Calculated properties

HSE06 gives a Ti2Cr2CN3(11-20) slab (space group R-3m) (5.9 Å film) a density of states within about 0.2 eV of the Fermi level of 0.169 states/eV per atom, a spin polarisation near the Fermi level of -16.46 % and a largest spin moment on one atom of 2.256 μB. GGA-PBEsol gives a (010) film of Pd6AuZn2 (about 11 Å thick ({001} on the underlying tetragonal axes)) (remark: doubtful) a density of states within about 0.2 eV of the Fermi level of 0.614 states/eV per atom. GGA-PBEsol predicts that the (11-20) surface of V2GaC (space group R-3m) (8.7 Å film) has a density of states within about 0.2 eV of the Fermi level of 0.748 states/eV per atom. HSE12s predicts that the (110) surface of Hf4MoPd3 (space group P4/mmm) (6.9 Å film) (remark: doubtful) has a density of states within about 0.2 eV of the Fermi level of 0.779 states/eV per atom. BLYP predicts that a film with its surfaces parallel to the (110) planes of Ti3W2Zn (about 9 Å thick, with V for the outermost Ti) has a density of states within about 0.2 eV of the Fermi level of 1.144 states/eV per atom and a spin polarisation near the Fermi level of -9.24 %. AM05 predicts that the (110) surface of CuInSn2 (space group P4/mmm) (6.8 Å film) has a density of states within about 0.2 eV of the Fermi level of 0.309 states/eV per atom. r2SCAN+SOC gives ScBiSe (space group P4/nmm) a density of states within about 0.2 eV of the Fermi level of 0.488 states/eV per atom. HISS gives NbW (space group Fd-3m) a density of states within about 0.2 eV of the Fermi level of 0.632 states/eV per atom and a mean Fermi velocity of 7.383 10⁵ m/s. GGA-PBEsol gives a ScFeSi(100) slab (space group P4/nmm) (7.8 Å film) a density of states within about 0.2 eV of the Fermi level of 0.968 states/eV per atom, a spin polarisation near the Fermi level of -11.76 % and a largest spin moment on one atom of 0.950 μB. r²SCAN predicts that the (100) surface of SrAu5Ga (space group I-4m2) (7.1 Å film) has a density of states within about 0.2 eV of the Fermi level of 0.286 states/eV per atom. HSE06 predicts that a film with its surfaces parallel to the (100) planes of ScHfSn (about 8 Å thick ({110} on the underlying tetragonal axes), with Zr for the outermost Sc) has a density of states within about 0.2 eV of the Fermi level of 0.782 states/eV per atom. r2SCAN+SOC predicts that a Sc2Pd2Ag(100) slab (space group P4/mbm) (7.3 Å film) (remark: doubtful) has a density of states within about 0.2 eV of the Fermi level of 0.895 states/eV per atom. r2SCAN+rVV10 predicts that an elemental chromium(311) slab (space group Im-3m) (8.9 Å film) has a density of states within about 0.2 eV of the Fermi level of 0.749 states/eV per atom. optB88-vdW predicts that the (110) surface of TiNb2As (space group I-4) (14.4 Å film) has a density of states within about 0.2 eV of the Fermi level of 0.920 states/eV per atom. r²SCAN predicts that uranium monosilicide (space group Pnma) has a density of states within about 0.2 eV of the Fermi level of 1.272 states/eV per atom, a spin polarisation near the Fermi level of 35.56 % and a largest spin moment on one atom of 1.933 μB. GGA-PBEsol predicts that the (100) surface of YZrAs (space group P4/nmm) (6.1 Å film) has a density of states within about 0.2 eV of the Fermi level of 1.250 states/eV per atom.